* Nb<sub>4</sub>Be<sub>2</sub>C<sub>5</sub> (No. 164): DFT (r2SCAN) theoretical density 6.72 g cm⁻³, E<sub>compound</sub> − E<sub>competing</sub> phases 25 meV per atom, E<sub>coh</sub> 7.01 eV/atom, N(E<sub>F</sub>) 0.21 per eV per atom
* GeSi2As (P-3m1): r2SCAN+D4 theoretical density 3.83 g cm⁻³, E<sub>compound</sub> − E<sub>competing</sub> phases 41 meV per atom
* Er<sub>2</sub>O<sub>2</sub>(SO<sub>4</sub>) (No. 15): DFT (r2SCAN) theoretical density 7.51 g cm⁻³, E<sub>compound</sub> − E<sub>competing</sub> phases -39 meV per atom
* LaY2Si6N11 (P4bm): DFT (r2SCAN) theoretical density 4.33 g cm⁻³, E<sub>compound</sub> − E<sub>competing</sub> phases 18 meV per atom, E<sub>coh</sub> 6.16 eV/atom
* CaTiGe<sub>2</sub>Se<sub>6</sub> (No. 146): DFT (r2SCAN) theoretical density 4.44 g cm⁻³, E<sub>compound</sub> − E<sub>competing</sub> phases 54 meV per atom, E<sub>coh</sub> 3.91 eV/atom
* MoO<sub>3</sub> (No. 148): DFT (r2SCAN) theoretical density 4.42 g cm⁻³, E<sub>compound</sub> − E<sub>competing</sub> phases 6 meV per atom, E<sub>coh</sub> 5.60 eV/atom; vs experimental value: MoO3 (Pnma): density 4.7 g/cm³ (given as relative density); MoO3 (rhombic, Pnma): cohesive energy 5.5367 eV per atom (0 K)
* NbMoSi4P8 (Pm): r2SCAN+D4 theoretical density 3.45 g cm⁻³, E<sub>compound</sub> − E<sub>competing</sub> phases 27 meV per atom, N(E<sub>F</sub>) 0.21 per eV per atom
* PtSi<sub>2</sub> (No. 225): DFT (r2SCAN) theoretical density 8.71 g cm⁻³, E<sub>compound</sub> − E<sub>competing</sub> phases 34 meV per atom, E<sub>coh</sub> 5.42 eV/atom, N(E<sub>F</sub>) 0.25 per eV per atom